Simulation summary

According to r²SCAN+rVV10, one vanadium atom on a free-standing graphene sheet with a single carbon vacancy (where it lands) has an electrons lost by V according to Bader charge analysis of 1.36 e, a V magnetic moment (Hirshfeld) of 1.08 Bohr magnetons, a total spin moment of the cell of 1 Bohr magnetons and a closest V–C distance of 1.86 angstrom.